Computed values

- orthorhombic Ag2Te3 (space group No. 71), (0 1 0) surface, 13.0 Å thick film: r2SCAN+D3(BJ) surface energy σ 0.6 J/m²
- Cr4SnS8 (space group F-43m), (001) surface, 15.0 Å film: DFT-r2SCAN DOS near EF (about ±0.2 eV) 0.183 states/eV per atom, spin polarization around the Fermi energy 89.95 %, maximum site-projected spin moment 2.889 μB
- MgAl2O4 (space group I41/amd), W substituting for Mg, 1 in 4: PBE0-1/3 computed largest gap near EF 3.682 eV, computed E_LUMO − E_HOMO 0.000 eV, total spin magnetic moment of the cell 4 μB, maximum site-projected spin moment 2.827 μB
- tetragonal Si11C (space group No. 115), neutral point defect Cu_i, Si-rich limit, 48-atom supercell: MACE-MPA-0 (machine-learned potential) formation enthalpy 1.3 eV